Calculated properties

At the PET-MAD-S 1.6 (machine-learned potential) level, the (001) face of Cs$_2$Po$_5$ (C2/m) (15.9 Å film) shows a surface formation energy of 0.19 J/m^2.
At the r²SCAN level, the (100) face of ZrRhAu (I4mm) (8.5 Å film) shows a surface formation energy of 2.04 J/m^2.
At the PET-OMAD-S (machine-learned potential) level, the (100) surface of ScAlGe (C2/m) (4.1 Å film) shows a surface formation energy of 1.13 J/m^2.
At the HSE level, the (11$\bar{2}$0) face of Ti$_2$GaC (R3m) (6.1 Å film) (remark: doubtful: it includes the strain energy of another functional's geometry) shows a surface formation energy of 2.51 J/m^2.
At the HSE level, the (100) face of Zr$_2$Si (I4/mmm) (9.7 Å film) (remark: doubtful: it includes the strain energy of another functional's geometry) shows a surface formation energy of 1.99 J/m^2.
According to SevenNet-0 (machine-learned potential), the (001) face of FePt$_3$Ga (C2/c) (8.7 Å film) has a surface formation energy of 1.29 J/m^2.
At the GGA-PBEsol level, the (110) face of MnFePtNi$_3$ (P4mm) (7.4 Å film) shows a surface formation energy of 2.27 J/m^2.
At the PET-MAD-S 1.6 (machine-learned potential) level, the (110) face of CaIn$_2$SnBi$_2$ (Pmc2$_1$) (4.2 Å film) shows a surface formation energy of 0.37 J/m^2.